Computed values

Q: What does TASK give for carbon on the oxygen site near the interface of a-HfO2 on a-InGaZn4O7 (d_int = 3.7 Å (in a-InGaZn4O7, from interface #1)) (remark: one site in one model; one charge is only metastable; the glass itself may hold the carrier; a nearby site is lower; a lower state of another sort isn't counted; includes a wider rearrangement of the stack; an unsure charge correction; the same calculation in HSE06 missed its lab check)?
A: The +6/+4 trap level above the valence band edge of amorphous InGaZn4O7 is -0.53 eV.